{"formula": "ZrCo3Si2", "sg": "P6/mmm", "case": "neutral cobalt vacancy, 36-atom cell", "xc": "DFT (r2SCAN)", "density of states within about 0.4 eV of the Fermi level [states/eV per atom]": 0.612}